At the a fit to the RPA's screening (on r²SCAN's bands) level, Ga11Si36C36SbN12 (Cm) shows a range-separation parameter μ of 1.41 Å⁻¹.
At the r2SCAN level, Mg1 Si23 (#223) shows a mass density of 2.10 g/cm^3, a signed distance to the hull of all other phases (positive above) of 128 meV per atom, a cohesive energy E_c of 4.43 eV per atom and a DOS at the Fermi level of 0.06 per eV per atom.
According to band alignment (HSE06, as a correction to r²SCAN+rVV10), Ga2 Te3(010) (#9) has a CBM energy above the H⁺/H₂ level at pH 7 (HSE06) of 0.27 eV, a HSE06 driving force for water oxidation at pH 7 of -0.20 eV and a lower of the HER and OER driving forces at pH 7 for the most stable facet (HSE06) of -0.20 eV.
At the r²SCAN+rVV10 level, MgP2 (Pna21) shows a magnetic moment of 0.00 μB/atom.
According to r²SCAN+rVV10, P1 S1 Y2 (#141) has a mass density of 4.58 g/cm^3, a signed distance to the hull of all other phases (positive above) of -9 meV per atom, a cohesive energy E_c of 6.00 eV per atom and a DOS at the Fermi level of 0.29 per eV per atom.
At the r²SCAN+rVV10 level, LaAuTl2 (Cmcm) shows a cell volume per atom of 25.5 Å³/atom.
According to r2SCAN, ordered Cd0.25Zn0.75S(110) (#215) has an E_surf of 0.51 J m⁻².
According to HSE06, as a correction to r²SCAN+rVV10, Mg4 O5 V1(001) (#87) has an E_vac − E_VBM (HSE06) of 2.79 eV and an E_vac − E_C (HSE06) of -0.54 eV.
According to r2SCAN, ErCuPb (P63mc) (remark: 4f moments left out) has a magnetic moment of 0.00 μB/atom.
At the r2SCAN level, As4 K2 Zn5(111) (#63) shows an E_surf of 0.47 J m⁻².
At the r2SCAN level, L12 AgAu3 (#221) shows a cell volume per atom of 17.4 Å³/atom.
At the r²SCAN+rVV10 level, As2 O8 Sr3 (#166) shows a cell volume per atom of 13.7 Å³/atom.
According to HSE06, Ba2 S3 (#109) has a theoretical E_g^dir of 2.57 eV.
At the r²SCAN+rVV10 level, ordered Sr0.8Ca0.2O(001) (#87) shows a valence band maximum below the vacuum level of 3.84 eV.
At the r2SCAN level, Sc2Mg2Co (I4/mmm) shows a rigidity modulus of 43 GPa and a Young modulus of 103 GPa.
According to r2SCAN, Au1 N48 W23 (#1) has an E_form of -0.16 eV per atom.
According to r2SCAN, Ir1 La3 Rh1(001) (#12) has an E_surf of 0.64 J m⁻².
According to r2SCAN, Ca1 O8 V2 Zr1 (#119) (remark: without LO-TO splitting) has an ω_max(Γ) of 921 1/cm.
At the r2SCAN level, MgAl2O4 (P4122) shows a theoretical E_gap of 6.11 eV.
At the r²SCAN+rVV10 level, Br1 Mo1 O4 Sm1(001) (#12) (remark: 4f levels left out) shows an EA (semi-local DFT) of 5.20 eV and an ionisation potential from a semi-local functional of 7.24 eV.
At the r²SCAN+rVV10 level, Bi2 Sr4 Te1 (#122) shows a cell volume per atom of 36.4 Å³/atom.
At the r2SCAN level, Cu3 Sb4 V2 (#194) (no spin) shows a bulk modulus K of 113 GPa.
At the r2SCAN level, HfPt6Sn (P4/mmm) shows an E_form of -0.78 eV per atom.
According to r2SCAN, beta-LiAl (Fd-3m) has a rigidity modulus of 40 GPa and a Young modulus of 94 GPa.